r²SCAN run on amorphous InGaZnO4, In atom (with a share of the trapped electrons; neighbours O at 2.18, 2.27, 2.35 and 2.41 Å; nearest metal Zn at 2.74 Å; 1.62 Å from the defect) at an O vacancy (charge 0; the missing O was bonded to 1 In and 3 Zn; nearest metals In at 1.6 Å, Zn at 1.8 Å, Zn at 2.2 Å, Zn at 2.6 Å and In at 3.2 Å) (remark: not checked against measurements; a learned potential made the glass; with the core hole its sign may differ) finished: initial-state In 1s binding-energy shift (relative to its element's mean in the defect-free film) = 0.29 eV, initial-state In 1s binding-energy shift (relative to the same atom without the defect) = 0.37 eV